PBE+D3 run on MgZnSiGeO6 (space group R3) finished: formation energy per atom = -2.30 eV atom⁻¹
PBEsol+D3 run on triclinic ordered Sn0.5Ge0.25Si0.25O2 (space group P-1, No. 2) finished: formation energy per atom = -1.93 eV atom⁻¹
optB88-vdW run on cubic W3Au5 (space group Im-3m, No. 229) finished: formation energy per atom = 0.72 eV atom⁻¹
PET-OMat-S (machine-learned potential) run on rhombohedral Pb4GeSeTe4 (space group R3m, No. 160) finished: formation energy per atom = -0.35 eV atom⁻¹
r2SCAN run on trigonal K3NaTeSeO8 (space group P3m1, No. 156) finished: formation energy per atom = -1.52 eV atom⁻¹
r2SCAN run on Ca2N (space group R-3m) (remark: doubtful: it includes the strain energy of another functional's geometry) finished: formation energy per atom = -0.90 eV atom⁻¹
RPBE run on monoclinic ordered Ga1.5Al0.5O3 (space group Cm, No. 8) (remark: doubtful: it includes the strain energy of another functional's geometry) finished: formation energy per atom = -1.88 eV atom⁻¹
MACE-MPA-0 (machine-learned potential) run on WMo3S8 (space group Cm) (remark: doubtful: it includes the strain energy of another functional's geometry) finished: formation energy per atom = -0.83 eV atom⁻¹
PBE run on orthorhombic ordered Hf0.75Zr0.25Al3 (space group Amm2, No. 38) (remark: doubtful: it relaxed to a cell whose proportions differ from the given one's by over 8%) finished: formation energy per atom = -0.43 eV atom⁻¹
r2SCAN run on orthorhombic Al2Cl3F3 (space group Fmmm, No. 69) finished: formation energy per atom = -2.60 eV atom⁻¹
PBE run on phase V Na2SO4 finished: formation energy per atom = -1.83 eV atom⁻¹; vs experiment: formation enthalpy -1384.5 kJ/mol (298 K)
PET-OMat-S (machine-learned potential) run on TaNbAsP (space group Imm2) finished: formation energy per atom = -0.77 eV atom⁻¹